Crystal	Symmetry	Case	Method	Remark	Result
Ni6In2N	Fm-3m	-	vdW-DF3-opt1	-	volume per atom 12 Å3/atom
Al<sub>2</sub>AgV(110) surface	P4/mmm, no. 123	3.9 Å slab	r2SCAN meta-GGA	-	DOS within ~0.2 eV of E<sub>F</sub> 0.308 states/eV per atom
CuSiO<sub>3</sub> (copper metasilicate)	Pmma, no. 51	titanium dopant on a silicon site, with 25% titanium	PBEsol+SOC	not the ground state	total magnetization of the cell 3.994 μ_B; largest local spin magnetic moment μ<sub>spin</sub> 0.621 μ_B; largest magnitude of the atomic orbital moment μ<sub>L</sub> 0.066 μ_B
Al<sub>4</sub>NiSc<sub>2</sub>Ge<sub>2</sub>	I4/mmm, no. 139	-	PBEsol+DMFT	-	maximum long-time d-shell magnetic moment in the paramagnetic phase 0.019 μ_B; max. d-shell μ<sub>inst</sub> 0.942 μ_B; quasiparticle mass renormalisation 1.011
VSn	I4/mmm	(001) surface, 22.3 Å film	rSCAN	-	DOS within ~0.2 eV of E<sub>F</sub> 0.638 states/eV per atom
ZnCaSi(11-20) surface	P6<sub>3</sub>/mmc, no. 194	4.2 Å slab	r2SCAN meta-GGA	-	VBM depth below vacuum 3.4 eV
CuAuBa<sub>2</sub>	-	thin (11-20)-oriented layer, approximately 9 Å thick, with Li on the outermost Au sites	r2SCAN meta-GGA	-	calculated bandgap energy 0.0 eV
MgZn2Se3	I-4m2	(100) surface, 6.1 Å film	HSE06 hybrid DFT	-	average nearest-neighbor distance ⟨d<sub>NN</sub>⟩ 2.447 Å; slab thickness between the outermost nuclei 4.374 Å; shortest interatomic distance 2.405 Å